DFT results

| formula | symmetry | case | method | result |
|---|---|---|---|---|
| ScNbMnFe | P4₂/mmc, tetragonal | under biaxial strain of +4.5% in the (001) plane | PET-OMat-S (machine-learned potential) | energy difference ΔE with respect to the unstrained lattice 46.23 meV atom⁻¹; mean in-plane stress σ∥ (positive = tensile) 9.612 GPa |
| Ga2Sn4BiAs | Aem2 | +3.6% biaxial strain in the (001) plane | PET-OMat-S (machine-learned potential) | energy difference ΔE with respect to the unstrained lattice 13.12 meV atom⁻¹; mean in-plane stress σ∥ (positive = tensile) 1.698 GPa |
| Hg₂PoTe | P4/mmm, tetragonal | +2% axial strain in the [110] direction | PET-MAD-S 1.6 (machine-learned potential) | energy difference ΔE with respect to the unstrained lattice 1.470 meV atom⁻¹; tension-positive uniaxial stress 0.713 GPa |
| In₂BiS₄ | Imma, orthorhombic | +4.5% [010] uniaxial strain, lateral dimensions fixed | DFT (r2SCAN) | energy difference ΔE with respect to the unstrained lattice 10.89 meV atom⁻¹; tension-positive uniaxial stress 2.835 GPa |